According to harmonic transition-state theory on r²SCAN+rVV10//rev-vdW-DF2, the reaction Ir(EtCp)(CO)2* → Ir(CO)2* + (EtCp)* on Ir(111) precovered with 5.6 CO per nm² (simulation cell of 1.61 nm² in the surface plane) (remark: the same calculation in rev-vdW-DF2 missed its lab check on clean surfaces' barriers; may be too fast, as any rise to the separated fragments isn't counted) has a log10(k_1/s⁻¹), forward step, T = 200 °C of 11.7, a log10(k_1/s⁻¹), forward step, T = 300 °C of 12.0 and a log10(k_1/s⁻¹), forward step, T = 400 °C of 12.2.
At the harmonic transition-state theory on rev-vdW-DF2 level, the Cl-transfer step from adsorbed SiCl₃ to the Rh(100) surface, SiCl₃* → SiCl₂* + Cl* (remark: this method missed its lab check on barriers) shows a log10(k_1/s⁻¹), forward step, T = 200 °C of 11.9, a log10(k_1/s⁻¹), forward step, T = 300 °C of 12.0, a log10(k_1/s⁻¹), forward step, T = 400 °C of 12.0 and a base-10 logarithm of the per-site reverse rate constant in s⁻¹ at 300 °C and unit coverages of 3.7.
According to harmonic transition-state theory on rev-vdW-DF2, the reaction Ru(CH3)Cp(CO)2* → Ru(CH3)(CO)2* + (Cp)* on Ru(0001) precovered with 10.1 H per nm² (simulation cell of 1.59 nm² in the surface plane) (remark: this method missed its lab check on clean surfaces' barriers; the search may have missed a lower arrangement of the layer; DFT didn't follow the whole path; may be too fast, as any rise to the separated fragments isn't counted) has a log10(k_1/s⁻¹), forward step, T = 200 °C of 7.1, a log10(k_1/s⁻¹), forward step, T = 300 °C of 8.4, a log10(k_1/s⁻¹), forward step, T = 400 °C of 9.3 and a base-10 logarithm of the reaction probability per incident gas molecule at 300 °C, if not blocked by the layer of 0.0.